Calculated properties

Calculations on monoclinic ordered Mg$_{2}$Ta$_{0.5}$Nb$_{0.5}$N$_{3}$ (space group C2) with hybrid DFT (HSE06) yield an average distance from Ta to its 5 nearest neighbors of 2.032 Å and an average distance from Nb to its 5 nearest neighbors of 2.032 Å.
Calculations on Mg2TaN3 (space group C2/c) with hybrid DFT (HSE06) yield an average distance from Ta to its 5 nearest neighbors of 2.033 Å.